First-principles data

## rock-salt AlAs (Fm-3m, no. 225)
GGA-PBEsol results
N(E) within ~0.4 eV of E_F: 0.365 states/eV per atom

## Cu3InO2 (P2, no. 3)
GGA-PBE results
shortest interatomic distance: 1.831 Å